Calculated properties

Compound & Space group & System & Functional & Remark & Result \\
\hline
NdP$_5$ & P2$_1$/m & (100) slab, top layer Nd, then 3 P, from the bulk band edges & hybrid DFT (HSE06) & 4f levels left out & electron affinity 3.60 eV \\
Ag$_6$VF$_{12}$ & R-3 & (10-11) slab, top layer AgF$_2$, then Ag & DFT (r2SCAN) & - & tensile surface stress averaged over directions -0.1 N/m \\
MnCo3 & P-6m2 & (10-10) surface, ending in 2 Co over MnCo & DFT (r2SCAN) & - & work function 4.79 eV \\
rock-salt SrS & - & (110) slab, top layer SrS, then SrS, from the bulk band edges & r²SCAN+rVV10 & - & electron affinity 2.03 eV \\
2H-MoSe$_2$ & - & F on the Se site (F$_{\mathrm{Se}}$), growth conditions most conducive to defect formation & r²SCAN+rVV10 with HSE06 band edges & The perfect crystal gains by a distortion that a defect or a carrier set off in another calculation, so it is probably unstable at 0 K, and these numbers are for the undistorted form & formation energy with Fermi level in mid gap 1.49 eV \\
Ti$_2$Ag & I4/mmm & isolated W solute atom & DFT (r2SCAN) & it replaces Ag; with a chemical potential of -0.13 eV for the replaced atom & heat of solution from its element 0.87 eV \\
ZnBeTe$_2$ & Pmn2$_1$ & antisite Te on the Zn sublattice (Te$_{\mathrm{Zn}}$), growth conditions most conducive to defect formation & r²SCAN+rVV10 with HSE06 band edges & - & formation energy with Fermi level at valence band top (charge +2) 1.62 eV; formation energy with Fermi level at valence band top (charge +1) 1.68 eV; formation energy with Fermi level at valence band top (charge 0) 2.10 eV; formation energy with Fermi level at valence band top (charge -1) 3.42 eV; formation energy with Fermi level at valence band top (charge -2) 4.83 eV \\
double perovskite La$_2$CoFeO$_6$ & R-3 & (10-14) slab, top layer 2 O, then La$_2$CoFeO$_2$ & r²SCAN+U & - & moment within spheres of topmost atoms (Fe) 3.74 μB \\
AlAs$_{0.631}$P$_{0.369}$ & F-43m & substitutionally disordered alloy & DFT (r2SCAN) & - & formation energy -0.67 eV per atom \\
Pt3CuAg2 & P-3m1 & (10-10) surface, ending in PtAg over PtCu & DFT (r2SCAN) & - & surface energy 1.64 J/m² \\
CuAlCl4 & P-42c & Al on Cu's site & r²SCAN with HSE06 band edges & further charges may be stable & unpaired electrons (charge +2) 0.00; unpaired electrons (charge +1) 1; unpaired electrons (charge 0) 0.00 \\
W$_{0.381}$Hf$_{0.619}$Se$_2$ & P-3m1 & substitutionally disordered alloy & r²SCAN+rVV10 & - & formation energy -1.06 eV per atom \\
clinoenstatite (MgSiO$_3$) & P2$_1$/c & antisite Si on the Mg sublattice (Si$_{\mathrm{Mg}}$), Wyck. 4e, frac. coords [0.24, 0.01, 0.46] & hybrid DFT (HSE06) & further charges may be stable & transition level above valence band (+2/+1) 4.09 eV; transition level below conduction band (+2/+1) 2.65 eV; transition level above valence band (+1/0) 4.42 eV; transition level below conduction band (+1/0) 2.31 eV \\
Sb$_2$SeS$_2$ & R-3m & missing S atom (v$_{\mathrm{S}}$) & r²SCAN+rVV10 with HSE06 band edges & further charges may be stable & transition level above valence band (+2/0) 0.78 eV; transition level below conduction band (+2/0) 0.10 eV \\
LiZr2(AsO4)3 & R-3c & (01-12) surface, ending in half a plane of Li over O & DFT (r2SCAN) & - & filled surface states above valence top 0.92 eV; tensile surface stress averaged over directions 0.5 N/m \\
hexagonal Li$_3$P & P6$_3$/mmc & C on the P site (C$_{\mathrm{P}}$) & r²SCAN with HSE06 band edges & - & zero phonon line (hole capture at charge -1) 0.99 eV; relaxation energy (hole capture at charge -1) 0.31 eV; mean phonon energy (hole capture at charge -1) 47 meV; lower bound on the Huang Rhys factor (hole capture at charge -1) 6.6; classical barrier to nonradiative capture (hole capture at charge -1) 0.37 eV; emission peak if radiative (hole capture at charge -1) 0.68 eV \\